{"formula": "Pb2Zn2KRb3", "sg": "Pm, no. 6", "case": "-0.75% (001) biaxial strain", "xc": "GLLB-SC", "hole mass (harmonic mean over directions) [m_e]": 1.388}
{"formula": "Ca3SiN3", "sg": "R-3, no. 148", "case": "same cell size and shape as Sr3SiN3", "xc": "TASK", "hole mass (harmonic mean over directions) [m_e]": 1.026}
{"formula": "Mn2Cd2SSe3", "sg": "P1, no. 1", "case": "uniaxially strained by +1.2% along [001]", "xc": "AK13", "hole mass (harmonic mean over directions) [m_e]": 1.101, "largest spin moment on one atom [μB]": 4.499}
{"formula": "Ag4AlGa3Te8", "sg": "C2", "xc": "OFR2", "hole mass (harmonic mean over directions) [m_e]": 0.176}
{"formula": "C10H8N6", "sg": "P21/c", "case": "+1.12% shear strain between [100] and [010]", "xc": "rVV10", "remark": "doubtful", "hole mass (harmonic mean over directions) [m_e]": 3.086}
{"formula": "Pb3SSeTe", "sg": "Imm2, no. 44", "xc": "DFT-r2SCAN", "hole mass (harmonic mean over directions) [m_e]": 0.131}
{"formula": "RuSn2HfBa4O12", "sg": "R-3m, no. 166", "xc": "DFT-r2SCAN", "hole mass (harmonic mean over directions) [m_e]": 4.505, "largest spin moment on one atom [μB]": 1.480}
{"formula": "monoclinic aluminium niobate", "case": "uniaxially strained by +0.8% along [010]", "xc": "AM05", "remark": "doubtful", "hole mass (harmonic mean over directions) [m_e]": 2.886}